DFT results

| compound | symmetry | system | theory | result |
|---|---|---|---|---|
| NbGaF3 | Pm-3m | - | SCAN | DOS within ~0.2 eV of EF 1.286 states/eV per atom |
| MnFe5Pd2 | Pmmm | - | vdW-DF2 | DOS within ~0.2 eV of EF 0.909 states/eV per atom; near-EF spin polarization -61.95 %; largest local spin magnetic moment μ_spin 3.521 μ_B |
| Zr3Se2 | I4/mmm | at 1.5 GPa | MS-PBEl | DOS within ~0.2 eV of EF 0.370 states/eV per atom |
| SrCa3Cu4 | P3m1 | +2% uniaxial strain along [1-100] | HSE06 | DOS within ~0.2 eV of EF 0.439 states/eV per atom |
| Ti6C | P-31m | on the lattice of Hf6C | r2SCAN | DOS within ~0.2 eV of EF 0.959 states/eV per atom |
| NbPt3 | Pmmn | - | rSCAN | DOS within ~0.2 eV of EF 0.562 states/eV per atom |
| TiNi2 | Fd-3m | on the lattice of TiMo2 | vdW-DF-C09 | DOS within ~0.2 eV of EF 1.697 states/eV per atom; near-EF spin polarization 41.09 %; largest local spin magnetic moment μ_spin 0.705 μ_B |
| Mn2C | I4/mcm | - | PBEsol | DOS within ~0.2 eV of EF 0.991 states/eV per atom; near-EF spin polarization -7.48 %; largest local spin magnetic moment μ_spin 0.286 μ_B |